First-principles data

hexagonal CaLa2Ni6 [P6/mmm, No. 191] / r²SCAN / electrons per atom (filled shells, La 5d): 2.4 / band centre from the Fermi level (filled shells, La 5d): -2.50 eV / electrons per atom (filled shells, La 4f): 0.2 / band centre from the Fermi level (filled shells, La 4f): -1.74 eV / electrons per atom (filled shells, Ni 3d): 8.9 / band centre from the Fermi level (filled shells, Ni 3d): -1.89 eV
monoclinic La6ZnSe5 [C2/m, No. 12] / r2SCAN+rVV10 / electrons per atom (filled shells, La 5d): 2.2 / band centre from the Fermi level (filled shells, La 5d): -2.66 eV / electrons per atom (filled shells, La 4f): 0.2 / band centre from the Fermi level (filled shells, La 4f): -2.30 eV / electrons per atom (filled shells, Zn 3d): 9.9 / band centre from the Fermi level (filled shells, Zn 3d): -7.07 eV
monoclinic Ca2LaNbO6 [Pc, No. 7] / r²SCAN / electrons per atom (filled shells, La 5d): 1.2 / band centre from the valence band top (filled shells, La 5d): -2.20 eV / electrons per atom (filled shells, La 4f): 0.2 / band centre from the valence band top (filled shells, La 4f): -1.26 eV / electrons per atom (filled shells, Nb 4d): 2.5 / band centre from the valence band top (filled shells, Nb 4d): -3.18 eV
rhombohedral Mn2PdCuSb2 [R3m, No. 160] / r²SCAN / electrons per atom (filled shells, Mn 3d): 5.4 / band centre from the Fermi level (filled shells, Mn 3d): -3.70 eV / electrons per atom (filled shells, Pd 4d): 9.4 / band centre from the Fermi level (filled shells, Pd 4d): -3.99 eV / electrons per atom (filled shells, Cu 3d): 9.7 / band centre from the Fermi level (filled shells, Cu 3d): -3.97 eV
trigonal AgCdRhCl6 [P-31c, No. 163] / r²SCAN / electrons per atom (filled shells, Cl 3p): 5.5 / band centre from the valence band top (filled shells, Cl 3p): -2.82 eV
orthorhombic Y3InAl [Cmcm, No. 63] / r²SCAN / electrons per atom (filled shells, Y 4d): 2.1 / band centre from the Fermi level (filled shells, Y 4d): -1.45 eV / electrons per atom (filled shells, In 5s): 1.1 / band centre from the Fermi level (filled shells, In 5s): -5.88 eV / electrons per atom (filled shells, In 5p): 2.3 / band centre from the Fermi level (filled shells, In 5p): -2.14 eV
orthorhombic CsMgPuF6 [Imma, No. 74] / r2SCAN+U / electrons per atom (filled shells, Cs 5p): 5.9 / band centre from the valence band top (filled shells, Cs 5p): -7.69 eV / electrons per atom (filled shells, Pu 6d): 0.9 / band centre from the valence band top (filled shells, Pu 6d): -5.72 eV / electrons per atom (filled shells, Pu 5f): 5.2 / band centre from the valence band top (filled shells, Pu 5f): -0.43 eV
trigonal YMg2S3 [P-3m1, No. 164] / r²SCAN / electrons per atom (filled shells, Y 4d): 2.2 / electrons per atom (filled shells, S 3p): 5.2 / band centre from the Fermi level (filled shells, S 3p): -5.31 eV